Simulation summary

When U3O8 [Cmmm] (+0.75% biaxial strain in the (010) plane) is calculated with PBEsol+U (remark: doubtful), the density of states within about 0.4 eV of the Fermi energy is 0.327 states/eV per atom and the spin polarization near the Fermi level is 97.70 %.

When CuCdSn<sub>4</sub>O<sub>6</sub> [Pm] is calculated with r2SCAN, the density of states within about 0.4 eV of the Fermi energy is 0.115 states/eV per atom, the spin polarization near the Fermi level is -27.85 % and the maximum local spin moment is 0.517 Bohr magnetons.

We ran vdW-DF2 on Ru2Ni [Pnma] (on the lattice of Co2Ni) and found that its density of states within about 0.4 eV of the Fermi energy is 0.953 states/eV per atom.

When Zn<sub>5</sub>Ir<sub>6</sub>Al [Immm] (+2% axial strain along [100] at fixed cross-section) is calculated with r2SCAN+D3(BJ)-ATM, the density of states within about 0.4 eV of the Fermi energy is 0.665 states/eV per atom, the strain energy per atom is 6.402 meV atom⁻¹ and the σ<sub>uniaxial</sub> (tensile > 0) is 7.460 GPa.